Computed values

At the HISS level, a V_N–2H complex near the Al2O3/GaN(0001) interface (distance from interface 2 6.2 Å, within GaN, (000-1) N-face in contact with Al2O3) (remark: one site in one model; not checked against measurements) shows a binding energy (positive if bound) relative to 2 free H atoms (charge +2 before and after) of 3.88 eV, a binding energy (positive if bound) relative to 2 free H atoms (charge +1 before and after) of 4.39 eV, a binding energy (positive if bound) relative to 2 free H atoms (charge 0 before and after) of 4.03 eV, a binding energy (positive if bound) relative to 2 free H atoms (charge -1 before and after) of 4.09 eV, a binding energy (positive if bound) relative to 2 free H atoms (Fermi level at mid-gap of GaN) of 4.39 eV and a binding energy (positive if bound) relative to 2 free H atoms (Fermi level at the CBM of GaN) of 4.09 eV.